DFT results

Al2Ir2La (space group P4/nmm, #129) by r2SCAN → volume 18.9 Å³/atom